DFT results

HSE06 on r2SCAN geometries run on amorphous phase of In-Ga-Zn-O with 1:1:2 cation stoichiometry, H atom (of a hydroxyl; nearest O at 0.975 and 2.00 Å; its O has Zn at 2.09 Å (which has 4 O), In at 2.32 Å (5 O)) at an O vacancy holding two H (charge +2; as one H on metal and a hydroxyl; the missing O was bonded to 3 In and 1 Zn; nearest metals Zn at 1.9 Å, In at 2.0 Å, In at 2.3 Å, In at 2.9 Å and Zn at 3.7 Å) (remark: such values missed their lab check, which had only other elements; a learned potential made the glass) finished: ²H quadrupole coupling constant C_Q = 0.275 MHz, asymmetry parameter of the nuclear quadrupole interaction = 0.03
HSE06 on r2SCAN geometries run on amorphous phase of In-Ga-Zn-O with 4:1:1 cation stoichiometry, H atom (neighbours Zn at 1.61 Å (which has 3 O), In at 1.82 Å (4 O); nearest O at 2.25 and 2.49 Å) at interstitial H (charge -1; as H on metal; nearest metals Zn at 1.6 Å, In at 1.8 Å, In at 3.0 Å, Ga at 3.2 Å and In at 3.2 Å) (remark: such values missed their lab check, which had only other elements; a learned potential made the glass; usually not the lowest form at this charge) finished: ²H quadrupole coupling constant C_Q = 0.063 MHz, asymmetry parameter of the nuclear quadrupole interaction = 0.61
DFT (r2SCAN) run on amorphous In-Ga-Zn oxide (In:Ga:Zn = 2:1:1), H atom (neighbours Ga at 1.71 Å (which has 3 O), In at 1.95 Å (5 O); nearest O at 2.60 and 2.72 Å) at an O vacancy holding one H (charge -1; as H on metal; the missing O was bonded to 1 In and 2 Ga; nearest metals Ga at 1.9 Å, In at 2.0 Å, Ga at 2.7 Å, Zn at 3.1 Å and Zn at 3.3 Å) (remark: such values missed their lab check, which had only other elements; a learned potential made the glass; it may ionize in a larger cell; metals trap two of the electrons, and in HSE06 such forms are almost never as stable as charge +1) finished: ²H quadrupole coupling constant C_Q = 0.069 MHz, asymmetry parameter of the nuclear quadrupole interaction = 0.16
LAK on r2SCAN geometries run on amorphous indium zinc oxide with an atomic In:Zn ratio of 1:3, H atom (neighbours Zn at 1.74 Å (which has 3 O), In at 1.86 Å (4 O); nearest O at 2.63 and 2.63 Å) at an O vacancy holding one H (charge +1; as H on metal; the missing O was bonded to 1 In and 3 Zn; nearest metals Zn at 1.9 Å, In at 2.1 Å, Zn at 2.3 Å, Zn at 2.8 Å and Zn at 3.2 Å) (remark: such values missed their lab check, which had only other elements; a learned potential made the glass) finished: ²H quadrupole coupling constant C_Q = 0.064 MHz, asymmetry parameter of the nuclear quadrupole interaction = 0.27
HSE06 on r2SCAN geometries run on amorphous InGaZnO4 cooled from the melt at 3 K/ps, H atom (of a hydroxyl; nearest O at 0.982 and 1.85 Å; its O has Ga at 1.95 Å (which has 5 O), In at 2.14 Å (6 O)) at interstitial H (charge +1; as a hydroxyl; nearest metals Ga at 2.3 Å, Ga at 2.7 Å, In at 2.8 Å, Zn at 2.9 Å and In at 3.0 Å) (remark: such values missed their lab check, which had only other elements; a learned potential made the glass; includes a lasting rearrangement of the glass) finished: ²H quadrupole coupling constant C_Q = 0.245 MHz, asymmetry parameter of the nuclear quadrupole interaction = 0.04
DFT (r2SCAN) run on amorphous gallium zinc oxide with an atomic Ga:Zn ratio of 5:1, H atom (neighbours Zn at 1.64 Å (which has 4 O), Ga at 1.70 Å (3 O); nearest O at 2.50 and 2.50 Å) at an O vacancy holding one H (charge -1; as H on metal; the missing O was bonded to 2 Ga and 1 Zn; nearest metals Ga at 1.2 Å, Ga at 1.8 Å, Zn at 2.5 Å, Ga at 3.3 Å and Ga at 3.3 Å) (remark: such values missed their lab check, which had only other elements; a learned potential made the glass; metals trap two of the electrons, and in HSE06 such forms are almost never as stable as charge +1) finished: ²H quadrupole coupling constant C_Q = 0.085 MHz, asymmetry parameter of the nuclear quadrupole interaction = 0.17
LAK on r2SCAN geometries run on amorphous In-Ga-Zn oxide (In:Ga:Zn = 1:1:4), H atom (of a hydroxyl; nearest O at 0.974 and 1.87 Å; its O has Zn at 2.01 Å (which has 4 O), In at 2.19 Å (6 O), Zn at 2.28 Å (5 O)) at an O vacancy holding two H (charge +2; as one H on metal and a hydroxyl; the missing O was bonded to 2 Ga and 1 Zn; nearest metals Ga at 1.8 Å, Zn at 1.9 Å, Ga at 2.0 Å, Ga at 3.2 Å and Ga at 3.4 Å) (remark: such values missed their lab check, which had only other elements; a learned potential made the glass) finished: ²H quadrupole coupling constant C_Q = 0.260 MHz, asymmetry parameter of the nuclear quadrupole interaction = 0.04
DFT (r2SCAN) run on amorphous indium gallium oxide with an atomic In:Ga ratio of 1:1, H atom (neighbours In at 1.88 Å (which has 5 O), In at 2.00 Å (5 O); nearest O at 2.58 and 2.69 Å) at an O vacancy holding one H (charge +1; as H on metal; the missing O was bonded to 2 In and 1 Ga; nearest metals In at 1.8 Å, In at 2.0 Å, Ga at 2.8 Å, In at 3.6 Å and Ga at 3.7 Å) (remark: such values missed their lab check, which had only other elements; a learned potential made the glass; includes a lasting rearrangement of the glass) finished: ²H quadrupole coupling constant C_Q = 0.038 MHz, asymmetry parameter of the nuclear quadrupole interaction = 0.67
DFT (r2SCAN) run on amorphous In-Zn oxide (In:Zn = 1:1), H atom (of a hydroxyl; nearest O at 0.989 and 1.71 Å; its O has In at 2.14 Å (which has 6 O), In at 2.19 Å (6 O), In at 2.39 Å (6 O)) at an O vacancy holding two H (charge +2; as one H on metal and a hydroxyl; the missing O was bonded to 4 In; nearest metals In at 2.0 Å, In at 2.1 Å, In at 2.4 Å, In at 2.6 Å and In at 3.5 Å) (remark: such values missed their lab check, which had only other elements; a learned potential made the glass) finished: ²H quadrupole coupling constant C_Q = 0.219 MHz, asymmetry parameter of the nuclear quadrupole interaction = 0.03
DFT (r2SCAN) run on amorphous phase of In-Ga-Zn-O with 10:1:1 cation stoichiometry, H atom (of a hydroxyl; nearest O at 1.008 and 1.61 Å; its O has In at 2.08 Å (which has 5 O), In at 2.12 Å (5 O)) at interstitial H (charge -1; as a hydroxyl; nearest metals In at 2.6 Å, In at 2.6 Å, In at 2.8 Å, In at 2.9 Å and In at 3.0 Å) (remark: such values missed their lab check, which had only other elements; a learned potential made the glass; it may ionize in a larger cell; metals trap two of the electrons, and in HSE06 such forms are almost never as stable as charge +1; includes a lasting rearrangement of the glass) finished: ²H quadrupole coupling constant C_Q = 0.172 MHz, asymmetry parameter of the nuclear quadrupole interaction = 0.09
DFT (r2SCAN) run on amorphous phase of In-Ga-Zn-O with 1:2:1 cation stoichiometry, H atom (neighbours Ga at 1.54 Å (which has 3 O); nearest O at 2.48 and 2.50 Å) at interstitial H (charge -1; as H on metal; nearest metals Ga at 1.5 Å, Ga at 2.7 Å, In at 2.8 Å, Ga at 3.0 Å and Ga at 3.0 Å) (remark: such values missed their lab check, which had only other elements; a learned potential made the glass; usually not the lowest form at this charge; includes a lasting rearrangement of the glass) finished: ²H quadrupole coupling constant C_Q = 0.080 MHz, asymmetry parameter of the nuclear quadrupole interaction = 0.07
HSE06 on r2SCAN geometries run on amorphous In-Zn oxide (In:Zn = 1:2), H atom (neighbours Zn at 1.70 Å (which has 3 O), In at 1.97 Å (5 O), In at 2.37 Å (4 O); nearest O at 2.35 and 2.64 Å) at an O vacancy holding one H (charge -1; as H on metal; the missing O was bonded to 2 In and 2 Zn; nearest metals Zn at 1.9 Å, Zn at 2.0 Å, In at 2.2 Å, In at 2.4 Å and Zn at 3.3 Å) (remark: such values missed their lab check, which had only other elements; a learned potential made the glass; it may ionize in a larger cell; metals trap two of the electrons, and in HSE06 such forms are almost never as stable as charge +1) finished: ²H quadrupole coupling constant C_Q = -0.041 MHz, asymmetry parameter of the nuclear quadrupole interaction = 0.60
LAK on r2SCAN geometries run on amorphous phase of In-Ga-Zn-O with 2:1:2 cation stoichiometry, H atom (of a hydroxyl; nearest O at 1.003 and 1.61 Å; its O has In at 2.10 Å (which has 6 O), Zn at 2.15 Å (5 O), In at 2.38 Å (5 O)) at an O vacancy holding two H (charge +2; as one H on metal and a hydroxyl; the missing O was bonded to 2 In and 2 Zn; nearest metals In at 2.2 Å, In at 2.6 Å, Zn at 2.7 Å, Zn at 3.0 Å and In at 3.8 Å) (remark: such values missed their lab check, which had only other elements; a learned potential made the glass; the structure isn't a minimum in HSE06) finished: ²H quadrupole coupling constant C_Q = 0.180 MHz, asymmetry parameter of the nuclear quadrupole interaction = 0.02
DFT (r2SCAN) run on amorphous In2O3, H atom (neighbours In at 1.90 Å (which has 5 O), In at 2.02 Å (5 O); nearest O at 2.52 and 2.56 Å) at interstitial H (charge -1; as H on metal; nearest metals In at 1.9 Å, In at 2.0 Å, In at 2.8 Å, In at 2.8 Å and In at 3.1 Å) (remark: such values missed their lab check, which had only other elements; a learned potential made the glass; usually not the lowest form at this charge; includes a lasting rearrangement of the glass; the sign means little, as η is near 1) finished: ²H quadrupole coupling constant C_Q = 0.032 MHz, asymmetry parameter of the nuclear quadrupole interaction = 0.90
LAK on r2SCAN geometries run on amorphous In-Ga-Zn oxide (In:Ga:Zn = 5:1:3), H atom (neighbours In at 1.81 Å (which has 5 O), In at 2.29 Å (5 O), In at 2.42 Å (5 O); nearest O at 2.44 and 2.63 Å) at interstitial H (charge -1; as H on metal; nearest metals In at 1.8 Å, In at 2.3 Å, In at 2.4 Å, Zn at 2.7 Å and In at 3.4 Å) (remark: such values missed their lab check, which had only other elements; a learned potential made the glass; usually not the lowest form at this charge; includes a lasting rearrangement of the glass) finished: ²H quadrupole coupling constant C_Q = 0.050 MHz, asymmetry parameter of the nuclear quadrupole interaction = 0.38
HSE06 on r2SCAN geometries run on amorphous gallium zinc oxide with an atomic Ga:Zn ratio of 2:1, H atom (of a hydroxyl; nearest O at 0.974 and 2.04 Å; its O has Ga at 1.98 Å (which has 4 O), Zn at 2.04 Å (4 O), Zn at 2.05 Å (4 O)) at an O vacancy holding two H (charge +2; as one H on metal and a hydroxyl; the missing O was bonded to 3 Ga; nearest metals Ga at 1.6 Å, Ga at 2.0 Å, Ga at 2.3 Å, Zn at 3.1 Å and Ga at 3.2 Å) (remark: such values missed their lab check, which had only other elements; a learned potential made the glass) finished: ²H quadrupole coupling constant C_Q = 0.272 MHz, asymmetry parameter of the nuclear quadrupole interaction = 0.03
LAK on r2SCAN geometries run on amorphous phase of In-Ga-Zn-O with 2:3:1 cation stoichiometry, H atom (of a hydroxyl; nearest O at 1.000 and 1.71 Å; its O has Ga at 1.85 Å (which has 4 O), In at 2.21 Å (6 O)) at interstitial H (charge +1; as a hydroxyl; nearest metals Ga at 2.4 Å, In at 2.6 Å, In at 2.9 Å, Zn at 3.0 Å and Ga at 3.1 Å) (remark: such values missed their lab check, which had only other elements; a learned potential made the glass; includes a lasting rearrangement of the glass) finished: ²H quadrupole coupling constant C_Q = 0.190 MHz, asymmetry parameter of the nuclear quadrupole interaction = 0.14
HSE06 on r2SCAN geometries run on amorphous phase of In-Ga-Zn-O with 3:1:2 cation stoichiometry, H atom (of a hydroxyl; nearest O at 1.023 and 1.51 Å; its O has Zn at 1.94 Å (which has 4 O), In at 2.13 Å (4 O)) at interstitial H (charge -1; as a hydroxyl; nearest metals Zn at 2.5 Å, Ga at 2.6 Å, Zn at 2.6 Å, Zn at 2.6 Å and In at 2.7 Å) (remark: such values missed their lab check, which had only other elements; a learned potential made the glass; it may ionize in a larger cell; metals trap two of the electrons, and in HSE06 such forms are almost never as stable as charge +1; includes a lasting rearrangement of the glass) finished: ²H quadrupole coupling constant C_Q = 0.143 MHz, asymmetry parameter of the nuclear quadrupole interaction = 0.13
DFT (r2SCAN) run on amorphous Ga2O3, H atom (neighbours Ga at 1.63 Å (which has 4 O), Ga at 1.95 Å (4 O); nearest O at 2.38 and 2.40 Å) at an O vacancy holding two H (charge +2; as one H on metal and a hydroxyl; the missing O was bonded to 3 Ga; nearest metals Ga at 1.8 Å, Ga at 1.9 Å, Ga at 2.2 Å, Ga at 2.8 Å and Ga at 2.9 Å) (remark: such values missed their lab check, which had only other elements; a learned potential made the glass) finished: ²H quadrupole coupling constant C_Q = 0.058 MHz, asymmetry parameter of the nuclear quadrupole interaction = 0.54
HSE06 on r2SCAN geometries run on amorphous indium zinc oxide with an atomic In:Zn ratio of 5:1, H atom (of a hydroxyl; nearest O at 0.965 and 2.66 Å; its O has Zn at 2.04 Å (which has 4 O), In at 2.20 Å (6 O), Zn at 2.25 Å (4 O)) at interstitial H (charge +1; as a hydroxyl; nearest metals Zn at 2.6 Å, In at 2.7 Å, Zn at 2.8 Å, In at 2.9 Å and In at 3.2 Å) (remark: such values missed their lab check, which had only other elements; a learned potential made the glass) finished: ²H quadrupole coupling constant C_Q = 0.309 MHz, asymmetry parameter of the nuclear quadrupole interaction = 0.04
HSE06 on r2SCAN geometries run on amorphous phase of In-Ga-Zn-O with 1:4:1 cation stoichiometry, H atom (neighbours In at 1.86 Å (which has 5 O), In at 1.99 Å (5 O); nearest O at 2.59 and 2.77 Å) at interstitial H (charge -1; as H on metal; nearest metals In at 1.9 Å, In at 2.0 Å, Zn at 2.8 Å, In at 2.9 Å and Ga at 3.2 Å) (remark: such values missed their lab check, which had only other elements; a learned potential made the glass; usually not the lowest form at this charge) finished: ²H quadrupole coupling constant C_Q = 0.049 MHz, asymmetry parameter of the nuclear quadrupole interaction = 0.45
HSE06 on r2SCAN geometries run on amorphous In-Ga-Zn oxide (In:Ga:Zn = 3:2:1), H atom (of a hydroxyl; nearest O at 0.976 and 2.00 Å; its O has In at 2.07 Å (which has 5 O), In at 2.14 Å (6 O)) at interstitial H (charge +1; as a hydroxyl; nearest metals In at 2.6 Å, Ga at 2.6 Å, In at 2.8 Å, In at 3.1 Å and In at 3.1 Å) (remark: such values missed their lab check, which had only other elements; a learned potential made the glass; includes a lasting rearrangement of the glass) finished: ²H quadrupole coupling constant C_Q = 0.260 MHz, asymmetry parameter of the nuclear quadrupole interaction = 0.04
HSE06 on r2SCAN geometries run on amorphous indium zinc oxide with an atomic In:Zn ratio of 2:1, H atom (neighbours Zn at 1.56 Å (which has 3 O), In at 1.99 Å (3 O), In at 2.36 Å (5 O); nearest O at 2.53 and 2.54 Å) at an O vacancy holding one H (charge -1; as H on metal; the missing O was bonded to 3 In and 1 Zn; nearest metals In at 1.8 Å, In at 2.0 Å, Zn at 2.1 Å, In at 3.2 Å and In at 3.4 Å) (remark: such values missed their lab check, which had only other elements; a learned potential made the glass; it may ionize in a larger cell; metals trap two of the electrons, and in HSE06 such forms are almost never as stable as charge +1; includes a lasting rearrangement of the glass) finished: ²H quadrupole coupling constant C_Q = 0.063 MHz, asymmetry parameter of the nuclear quadrupole interaction = 0.61
DFT (r2SCAN) run on amorphous phase of In-Ga-Zn-O with 3:1:1 cation stoichiometry, H atom (of a hydroxyl; nearest O at 0.974 and 2.00 Å; its O has Ga at 1.90 Å (which has 4 O), Zn at 2.00 Å (4 O)) at interstitial H (charge -1; as a hydroxyl; nearest metals Ga at 2.4 Å, Zn at 2.7 Å, Ga at 2.8 Å, Zn at 2.8 Å and Zn at 3.0 Å) (remark: such values missed their lab check, which had only other elements; a learned potential made the glass; it may ionize in a larger cell; metals trap two of the electrons, and in HSE06 such forms are almost never as stable as charge +1; includes a lasting rearrangement of the glass) finished: ²H quadrupole coupling constant C_Q = 0.270 MHz, asymmetry parameter of the nuclear quadrupole interaction = 0.05